Crystal	Symmetry	System	Theory	Remark	Result
Σ21 (4-21)[11-2] symmetric tilt grain boundary in fluorite CoSi2	-	-	GGA-PBEsol	not checked against measurements; may include another fault beside the boundary; a lower structure may exist; may depend on the cell's size	grain boundary energy 1.202 J/m²
EtNH2 adsorbed on Ru(0001), with a quarter layer of O in hcp hollows (2×2)	-	coverage 0.99 per nm², intact	r2SCAN+rVV10	-	shortest bond from adsorbate N to surface Ru 2.20 Å; largest change in C-N bond length on adsorption 0.018 Å; largest change in C-H bond length on adsorption -0.010 Å
Langmuir–Hinshelwood step cyclo[CH(O)CH2CHCHCHCHCH2CH](a) + O(a) → cyclo[C(O)CH2CHCHCHCHCH2CH](a) + OH(a) over Cu(111)	-	-	RPBE//rev-vdW-DF2	-	activation barrier from the separately adsorbed reactants 0.78 eV
OH-terminated amorphous HfO2 (6.7 OH nm⁻²)	-	reaction O-H* + Hf(MeCp)2Me(OMe) → O-Hf(MeCp)2Me* + MeOH (Hf(MeCp)2Me(OMe) = methoxo(methyl)bis(methylcyclopentadienyl)hafnium) at a full inhibitor layer of butanethiol (bound by BuSH + OH* → C4H9S* + H2O; 3.3 per nm²), 1.19 nm² cell	r2SCAN+rVV10	not checked against measurements; a surface atom is drawn up, over an unknown barrier; one patch of a glass that a learned potential made	reaction energy (from the separated reactants to the adsorbed products) 0.62 eV
amorphous SiO2 (4.1 OH/nm²)	-	etch step (*O)3Si(OH) + HF(g) + NH3(g) → (*O)3SiF + H2O(g) + NH3(g) (HF replacing OH, with NH3 as the proton's relay), at a site where one Si atom starts bonded to O at 1.60, O at 1.63, O at 1.64, O at 1.64 Å, 1.45 nm² cell	transition-state theory on ωB97M-V//r2SCAN+rVV10 with a CCSD(T) cluster correction	r2SCAN+rVV10 missed its lab check on barriers; a higher saddle may lie on the way; one patch of a glass that a learned potential made; one site of one small amorphous model; the products lie above the transition state; the surface is metastable, as it has a lower form	log10 of the rate constant of crossing the barrier in s⁻¹ (from the adsorbed state, 25 °C) -2.7; log10 of the rate constant of crossing the barrier in s⁻¹ (from the adsorbed state, 250 °C) 3.8; log10 of the rate constant of crossing the barrier in s⁻¹ (from the adsorbed state, 600 °C) 7.4
reaction Ir(acac)3(g) + 3/2 SiH4(g) → Ir(s) + 3/2 SiH3OC(CH3)(CHC(CH3)(O))(g) + 3/2 Hacac(g)	-	Hacac: acetylacetone (enol), acac: acetylacetonate	RPBE//rev-vdW-DF2	this method missed its lab check, putting depositions too far uphill	electronic reaction energy -1.73 eV; reaction free energy with each gas at 1 bar (200 °C) -2.43 eV; reaction free energy with each gas at 1 bar (300 °C) -2.59 eV; reaction free energy with each gas at 1 bar (400 °C) -2.75 eV
H-terminated Si(110) (one H per surface Si atom)	-	etch step (*Si)SiF3 + HF(g) + NH3(g) → *SiH + NH3(g) + SiF4(g) (HF breaking the last Si-Si back bond, with NH3 as the proton's relay; once the site has reacted with 2 HF), 1.25 nm² cell	r2SCAN+rVV10	-	zero-point correction to the activation barrier (from an intermediate) -0.02 eV; zero-point correction to the transition-state energy (relative to the separated reactants) 0.14 eV; zero-point correction to the co-adsorption energy of both molecules before reaction 0.15 eV
amorphous InGaZnO4 cooled from the melt at 270 K/ps	-	Ga atom (bonded to 5 O; 2.81 Å from the defect) at interstitial H (charge +1; as a hydroxyl; nearest metals In at 2.6 Å, In at 2.7 Å, In at 2.8 Å, Ga at 2.8 Å and Zn at 2.9 Å)	LAK on r2SCAN geometries	such values missed their lab check; a learned potential made the glass; includes a lasting rearrangement of the glass	quadrupole coupling C_Q of ⁷¹Ga -26.8 MHz
C2H6 on hydroxylated α-Al2O3(0001) with 15.3 bridging OH per nm²	-	coverage 0.73 per nm², intact	r2SCAN+rVV10	-	net Bader charge on the adsorbate 0.00 e; vacuum level shift on adsorption 0.03 eV
an isolated pair of neutral N and Nb atoms	-	lowest electronic state found, classical scattering by the repulsive part of the potential, Nb striking N at rest, by laboratory energy	scalar-relativistic r2SCAN	not checked against measurements	nuclear stopping cross section (at 763 eV) 427 eV Å²; nuclear stopping cross section (at 2290 eV) 794 eV Å²; nuclear stopping cross section (at 7633 eV) 1280 eV Å²; nuclear stopping cross section (at 22899 eV) 1700 eV Å²
adlayer of PhMe on Mo(110)	-	1.75 nm² cell	rev-vdW-DF2	not checked against measurements	mean adsorption energy per adsorbate (negative if bound) (0.6 per nm²) -2.66 eV; mean adsorption energy per adsorbate (negative if bound) (1.1 per nm²) -2.63 eV; mean adsorption energy per adsorbate (negative if bound) (1.7 per nm²) -2.55 eV; mean adsorption energy per adsorbate (negative if bound) (2.3 per nm²) -2.42 eV
free-standing Hf0.5Zr0.5O2 slab (parent phase: tetragonal P42/nmc, orientation: (110), cation layers: 5)	-	indexed on a 3.6 × 3.6 × 5.2 Å cell, Hf and Zr in alternate planes, bare	r2SCAN on r2SCAN+rVV10 geometries	not checked against measurements	energy of the crystal that it was cut from relative to the bulk monoclinic (P21/c) phase 114.1 meV per cation
cubic carbon	Fd-3m	O–vacancy pair, charge -2, spin 1, about Cs symmetry, nucleus: C with 4 C at 1.54 to 1.55 Å, 2.43 Å from the atom with the most spin, mean of 2 alike	r2SCAN on HSE06 geometries	in a test radical the isotropic part was over 25% off the all-electron value	isotropic ¹³C hyperfine coupling a 17.4 MHz; axial ¹³C hyperfine coupling b (A∥ = a + 2b) 2.04 MHz
CHO2⁻ dissolved in water	-	singlet; ligand, in any protonation state: formate	ωB97M-V/SMD//B3LYP-D4 with 12 explicit outer waters	-	mean total intrinsic atomic orbital charge on the outer waters -0.33 e
elementary step Mo(NH2)Br4* → Mo(NH2)Br3* + Br* on β-Mo2N(001) (Mo/N termination)	-	-	harmonic transition-state theory on r2SCAN+rVV10//rev-vdW-DF2	the same calculation in rev-vdW-DF2 missed its lab check on barriers; may include the slab's own magnetism	log10 of the forward rate constant in s⁻¹ (200 °C) 11.5; log10 of the forward rate constant in s⁻¹ (300 °C) 11.7; log10 of the forward rate constant in s⁻¹ (400 °C) 11.9; log10 of the backward rate constant in s⁻¹ (300 °C, per site at unit coverages) 2.3
Se–Cd pair (neutral atoms, isolated)	-	lowest electronic state found, relative to the separate atoms	scalar-relativistic Hartree-Fock	not checked against measurements	interaction energy (0.3 Å apart) 9905.6 eV; interaction energy (0.35 Å apart) 6676.3 eV; interaction energy (0.4 Å apart) 4729.7 eV; interaction energy (0.45 Å apart) 3346.4 eV; interaction energy (0.5 Å apart) 2389.7 eV; interaction energy (0.6 Å apart) 1324.1 eV